Q: What does r2SCAN give for an O atom (bonded to 1 In, 2 Ga and 1 Zn at 1.90 to 2.39 Å) in amorphous InGaZnO4 (cooled at 3 K/ps) (defect-free, quenched sample 8) (remark: such values missed their lab check; a learned potential made the glass)?
A: The ¹⁷O quadrupole coupling constant (C_Q) is -2.02 MHz and the electric field gradient asymmetry parameter is 0.71.